{"formula": "clean monoclinic ZrO2(-111)", "case": "ordered monolayer of the amine C10H6F17N (R-NH2 → RNH2*, R = 1H,1H,2H,2H-perfluorodecyl), molecules packed at 3.38 per nm², 3 to a cell", "xc": "optB88-vdW on rev-vdW-DF2 geometries", "remark": "not checked against measurements", "energy change per molecule on reaction of the gas with the uncoated surface (negative if energy is released) [eV]": -2.28}